1. (101) L10 platinum manganese surface: RPBE adsorption energy of O by RPBE 0.002 eV
2. La2Bi (I4/mmm): r2SCAN formation energy -0.9 eV/atom
3. InHf4N3 (P63/mmc), (0001) surface: RPBE adsorption energy of whole CO in RPBE -2.22 eV
4. SrZrO3 (Cmcm): a search for hops corrected in HSE06 (with a learned potential, which alone relaxed some or all structures) migration barrier for interstitial H along the easiest path, by HSE06 0.456 eV